First-principles data

Crystal; Symmetry; System; Functional; Result
Si3GeO8; R-3; +1.5% biaxial strain in the (0001) plane; DFT-PBEsol; "lattice parameter along the a axis 6.564 angstrom; unit-cell parameter c 7.552 angstrom; theoretical density 5.037 g/cc; average nearest-neighbour interatomic distance 1.820 angstrom; smallest first-neighbour distance of silicon 1.787 angstrom; largest Si–ligand distance in the first coordination shell 1.895 angstrom"
δ-TiH2; Fm-3m; -; DFT (LDA); "DOS within ~0.2 eV of EF 0.557 states/eV per atom; mean Fermi velocity ⟨vF⟩ 1.949 10⁵ m/s"